DFT results

| crystal | symmetry | case | theory | remark | ω_max(Γ) [cm⁻¹] |
|---|---|---|---|---|---|
| Ga3AlP2As2 | Pmm2 | at 0.5 GPa | r2SCAN | without LO-TO splitting | 431 |